crystal & symmetry & case & functional & remark & result \\
\hline
MoSeTe & P-3m1 & neutral Se vacancy (site 2 of 2), 36-atom cell & HSE06 & doubtful & total magnetization of the cell 0.500 μB; maximum site-projected spin moment 0.189 μB \\
trigonal ordered Cd₀.₇₅Hg₀.₂₅Te & P3m1, no. 156 & - & HSE06 & - & mean atomic volume 35.4 Å³/atom \\
hexagonal Mg₄In₃ & P6₃/m, no. 176 & Cu-on-Mg substitution (next to 9 In and 3 Mg), 1/16 substitution & rev-vdW-DF2 & - & D(E) averaged from about 0.4 eV below to about 0.4 eV above EF 0.384 states/eV per atom \\
cubic SiC₂N₄ & Pn-3m, no. 224 & W-on-Si substitution, 1/8 substitution & TASK & - & total magnetization of the cell 1.997 μB; maximum site-projected spin moment 1.266 μB \\
cubic KBaSb(110) & F-43m, no. 216 & 11.5 Å thick & PBEsol & - & electron affinity (EA) 2.20 eV \\
hexagonal Hf₂AlB₆(10-10) & P6/mmm, no. 191 & 13.9 Å thick & r²SCAN & - & D(E) averaged from about 0.2 eV below to about 0.2 eV above EF 0.272 states/eV per atom \\
UAsTe & P4/nmm & Bi substituting for Te, 1 in 8 & PET-OMat-S (machine-learned potential) & - & energy of substitution 1.49 eV \\
orthorhombic V₆MoAl & Amm2, no. 38 & - & HISS & - & D(E) averaged from about 0.4 eV below to about 0.4 eV above EF 0.627 states/eV per atom \\
tetragonal LaYAgZn & P4mm, no. 99 & - & HSEsol & - & D(E) averaged from about 0.4 eV below to about 0.4 eV above EF 0.715 states/eV per atom \\
Mo2FeB2 & P4/mbm & Ga substituting for B, 1 in 12 & r²SCAN & - & energy of substitution 2.63 eV \\
rhombohedral BaMgPdAl & R3m, no. 160 & Ga-on-Al substitution, 1/8 substitution & MS-PBEl & - & D(E) averaged from about 0.4 eV below to about 0.4 eV above EF 0.704 states/eV per atom \\
tetragonal CoNi₂Al₂ & I4/mmm, no. 139 & - & r²SCAN+rVV10 & - & mean atomic volume 11.2 Å³/atom \\
Bi2Sb2STe5 & P2/m & sheet, 1 layer & GW (G0W0@r²SCAN) & - & computed band gap 1.27 eV \\
tetragonal ScRhCu₂ & P4/mmm, no. 123 & neutral Rh-on-Cu antisite, 32-site supercell, all Δμ = 0 relative to the elemental phases & PET-OMAD-S (machine-learned potential) & - & E_f -0.76 eV \\
orthorhombic BaZn₂ & Imma, no. 74 & La-on-Ba substitution, 1/8 substitution & BLYP & doubtful: it includes the strain energy of another functional's geometry & energy of substitution -0.05 eV \\
monoclinic SrCaAg(001) & C2/m, no. 12 & 7.2 Å thick & PBEsol & - & D(E) averaged from about 0.2 eV below to about 0.2 eV above EF 0.967 states/eV per atom \\